First-principles data

Compound  Space group  System  Method  Remark  Result
tantalum mononitride (TaN)  P-6m2  Be dissolved, rich limits set by the pure elements or spontaneous vacancies, ignoring other compounds  optB86b-vdW on r2SCAN geometries  the same calculation in r2SCAN missed its lab check; this route is in doubt  equilibrium E_a for Ta-vacancy-assisted diffusion from the ground-state site, Ta-rich 5.66 eV; Q (V_Ta mechanism, equilibrium, N-rich, from the most stable site) 2.63 eV
ditantalum carbide (Ta2C)  P-3m1  In dissolved, rich limits set by the pure elements or spontaneous vacancies, ignoring other compounds  PBEsol on r2SCAN geometries  the same calculation in r2SCAN missed its lab check  equilibrium E_a for Ta-vacancy-assisted diffusion from the ground-state site, Ta-rich 8.65 eV; Q (V_Ta mechanism, equilibrium, C-rich, from the most stable site) 7.65 eV
Ta2N  P-31m  dissolved Na, rich limits set by the pure elements or spontaneous vacancies, ignoring other compounds  PBEsol on r2SCAN geometries  the same calculation in r2SCAN missed its lab check  equilibrium E_a for Ta-vacancy-assisted diffusion from the ground-state site, Ta-rich 6.58 eV; Q (V_Ta mechanism, equilibrium, N-rich, from the most stable site) 4.99 eV